Simulation summary

Bi1 Sb1 Sr2 Zn1 (space group P2₁/m, #11) / r2SCAN+rVV10 / interband ε_2 at 3 eV: 14 / interband ε_2 at 5 eV: 7.7
Al11 Cu1 La1 (space group C2/m, #12) / r²SCAN / interband ε_2 at 0.5 eV: 191 / interband ε_2 at 0.75 eV: 123 / interband ε_2 at 1 eV: 91 / interband ε_2 at 1.25 eV: 61 / interband ε_2 at 1.5 eV: 43 / interband ε_2 at 2 eV: 27
Au5 Ba6 Sn1 (space group Immm, #71) / r²SCAN / interband ε_2 at 0.5 eV: 38 / interband ε_2 at 0.75 eV: 37 / interband ε_2 at 1 eV: 34 / interband ε_2 at 1.25 eV: 17 / interband ε_2 at 1.5 eV: 13 / interband ε_2 at 2 eV: 6.6
ruthenium monoboride (space group P6₃/mmc, #194) / r²SCAN / interband ε_2 at 3 eV: 17 / interband ε_2 at 5 eV: 12
F2 Mn1 Te1 (space group R-3m, #166) / r2SCAN+U+rVV10 / interband ε_2 at 3 eV: 1.9 / interband ε_2 at 5 eV: 0.31
Rh5 Ti3 (space group Cmmm, #65) / r²SCAN / interband ε_2 at 3 eV: 32 / interband ε_2 at 5 eV: 10
Ca4 Ga1 Sn3 (space group Pmm2, #25) / r²SCAN / interband ε_2 at 3 eV: 12 / interband ε_2 at 5 eV: 6.1
Er2 Fe1 Si2 (space group C2/m, #12) / r²SCAN / interband ε_2 at 0.5 eV: 40 / interband ε_2 at 0.75 eV: 31 / interband ε_2 at 1 eV: 28 / interband ε_2 at 1.25 eV: 27 / interband ε_2 at 1.5 eV: 21 / interband ε_2 at 2 eV: 18